Computed values

Q: What does r2SCAN give for Sr4ZnGa3 (Imm2, No. 44)?
A: The ħω_p (intraband, unscreened) is 2.69 eV, the minimum Drude plasma frequency over polarization directions is 1.96 eV, the energy of the lowest-lying plasmon is 10.55 eV, the localized surface plasmon resonance quality factor −ε1/ε2 at 633 nm is 0.14, the solar absorptance of an opaque sample is 47 % and the visible light transmittance of a 10 nm film is 37 %.

Q: What does r2SCAN give for Hf2TaCo2 (Immm, No. 71)?
A: The ħω_p (intraband, unscreened) is 3.86 eV, the minimum Drude plasma frequency over polarization directions is 3.74 eV, the energy of the lowest-lying plasmon is 18.26 eV, the localized surface plasmon resonance quality factor −ε1/ε2 at 633 nm is 0.07, the solar absorptance of an opaque sample is 38 % and the visible light transmittance of a 10 nm film is 17 %.

Task: estimate the r2SCAN result for CrIr8 (I4/mmm, No. 139).
Answer: ħω_p (intraband, unscreened) 7.21 eV, minimum Drude plasma frequency over polarization directions 6.98 eV, localized surface plasmon resonance quality factor −ε1/ε2 at 633 nm 0.30, solar absorptance of an opaque sample 24 %, visible light transmittance of a 10 nm film 9 % and energy width ΔE of the hyperbolic window 0.00 eV

Task: estimate the r2SCAN+rVV10 result for Sc3ZrSb4 (Cmmm, No. 65).
Answer: ħω_p (intraband, unscreened) 3.63 eV, minimum Drude plasma frequency over polarization directions 3.54 eV, energy of the lowest-lying plasmon 16.02 eV, solar absorptance of an opaque sample 56 %, visible light transmittance of a 10 nm film 28 % and energy width ΔE of the hyperbolic window 0.00 eV

Task: estimate the r2SCAN result for Ba2Ag3AuGa4 (P-4m2, No. 115).
Answer: ħω_p (intraband, unscreened) 4.34 eV, minimum Drude plasma frequency over polarization directions 2.89 eV, energy of the lowest-lying plasmon 10.59 eV, localized surface plasmon resonance quality factor −ε1/ε2 at 633 nm 0.93, solar absorptance of an opaque sample 32 % and visible light transmittance of a 10 nm film 33 %

Q: What does r2SCAN give for LaY2Ir7Cu2 (R-3m)?
A: The ħω_p (intraband, unscreened) is 2.53 eV, the minimum Drude plasma frequency over polarization directions is 1.89 eV, the energy of the lowest-lying plasmon is 13.80 eV, the localized surface plasmon resonance quality factor −ε1/ε2 at 633 nm is 0.46, the solar absorptance of an opaque sample is 35 % and the visible light transmittance of a 10 nm film is 19 %.

Task: estimate the r2SCAN result for MnRuZn2 (I4/mmm, No. 139).
Answer: ħω_p (intraband, unscreened) 5.37 eV, minimum Drude plasma frequency over polarization directions 5.14 eV, energy of the lowest-lying plasmon 15.94 eV, solar absorptance of an opaque sample 43 %, visible light transmittance of a 10 nm film 18 % and energy width ΔE of the hyperbolic window 0.00 eV

Task: estimate the r2SCAN result for SrPd2Ga3 (Cmcm).
Answer: ħω_p (intraband, unscreened) 4.21 eV, minimum Drude plasma frequency over polarization directions 3.56 eV, energy of the lowest-lying plasmon 12.88 eV, localized surface plasmon resonance quality factor −ε1/ε2 at 633 nm 0.04, solar absorptance of an opaque sample 41 % and visible light transmittance of a 10 nm film 26 %